1. Rb2ZrO3 (rubidium zirconium oxide) [C2/m, monoclinic]: r2SCAN density-of-states mass of the electrons 0.81 mₑ, electron mass in the lightest direction 0.65 mₑ, electron mass in the heaviest direction 0.79 mₑ, electrons' distance to the next band at their edge 0.69 eV, density-of-states mass of the holes 1.96 mₑ, hole mass in the lightest direction 1.18 mₑ
2. Mn4SeS3 [P4/mmm, tetragonal]: r2SCAN+rVV10 density-of-states mass of the electrons 3.45 mₑ, electron mass in the lightest direction 1.51 mₑ, electron mass in the heaviest direction 1.66 mₑ, electrons' distance to the next band at their edge 0.01 eV, density-of-states mass of the holes 0.53 mₑ, hole mass in the lightest direction 0.28 mₑ
3. AuScO2 (gold scandium oxide) [R-3m, rhombohedral]: r2SCAN density-of-states mass of the electrons 1.21 mₑ, electron mass in the lightest direction 0.36 mₑ, electron mass in the heaviest direction 1.04 mₑ, electrons' distance to the next band at their edge 1.29 eV, density-of-states mass of the holes 2.32 mₑ, hole mass in the lightest direction 0.36 mₑ
4. β-GaS [P63/mmc]: r2SCAN+rVV10 density-of-states mass of the electrons 1.72 mₑ, electron mass in the lightest direction 0.48 mₑ, electron mass in the heaviest direction 0.69 mₑ, electrons' distance to the next band at their edge 0.28 eV, density-of-states mass of the holes 1.15 mₑ, hole mass in the lightest direction 0.21 mₑ
5. SrPbMgS4 (strontium lead magnesium sulfide) [I-4, tetragonal]: r2SCAN density-of-states mass of the electrons 0.85 mₑ, electron mass in the lightest direction 0.80 mₑ, electron mass in the heaviest direction 1.04 mₑ, electrons' distance to the next band at their edge 2.92 eV, density-of-states mass of the holes 1.47 mₑ, hole mass in the lightest direction 1.04 mₑ
6. KMn2AuAs2 [I4mm]: r2SCAN+rVV10 density-of-states mass of the electrons 0.50 mₑ, electron mass in the lightest direction 0.31 mₑ, electron mass in the heaviest direction 1.47 mₑ, electrons' distance to the next band at their edge 1.17 eV, density-of-states mass of the holes 0.71 mₑ, hole mass in the lightest direction 0.34 mₑ
7. Zn2GaSbO6 [R3]: r2SCAN density-of-states mass of the electrons 0.24 mₑ, electron mass in the lightest direction 0.25 mₑ, electron mass in the heaviest direction 0.25 mₑ, electrons' distance to the next band at their edge 4.43 eV, density-of-states mass of the holes 7.05 mₑ, hole mass in the lightest direction 2.83 mₑ
8. CuZnSeBr [Pmmn]: r2SCAN+D4 density-of-states mass of the electrons 0.18 mₑ, electrons' least distance to the next band, among the states near their edge 1.73 eV, electron mass in the lightest direction 0.14 mₑ, electron mass in the heaviest direction 0.24 mₑ, electrons' distance to the next band at their edge 1.89 eV, density-of-states mass of the holes 3.94 mₑ